formula, space group, method, binding energy per atom relative to free atoms (SOC included) [eV/atom]
K₃LiIrO₄, No. 15, DFT-r2SCAN, 3.95
Rb₂PtF₄, No. 123, DFT-r2SCAN, 3.76
Rb6OsF12, R-3, DFT-r2SCAN, 3.68
RbOsF₆, No. 148, DFT-r2SCAN, 4.15
W₂O₃(PO₄)₂, No. 58, DFT-r2SCAN, 5.84
La₂WO₆, No. 19, DFT-r2SCAN, 6.86
K₂NaIrH₆, No. 225, DFT-r2SCAN, 2.78
PtS₆Cl₂, No. 2, r2SCAN+rVV10, 3.16